According to GW (G₀W₀@r2SCAN), Ca2CdO3 (P-3m1) has a calculated band gap of 4.19 eV.

At the HSE06+BSE level, tetragonal zircon BiVO4 (I4_1/amd, #141) (-1.6% (100) biaxial strain) shows a binding energy of the lowest direct exciton of 0.477 eV, an energy of the lowest bright exciton of 3.300 eV and a refractive index at 589 nm with excitons of 2.451. As measured, unstrained BiVO4 (phase not stated) has a refractive index of 2.45 (single crystal, at 670 nm, mean refractive index).

At the DFT (r2SCAN) level, Y2WMoGe2C (Cm, #8) (-3% strain applied along the [001] axis) (remark: doubtful: the average over energy may be far from the value at the Fermi level itself, and can even change the other way) shows a density of states within about 0.2 eV of the Fermi level of 0.258 states/eV per atom.

At the DSH level, MgSc2GeO6 (R3, #146) shows a calculated smallest direct gap of 7.406 eV.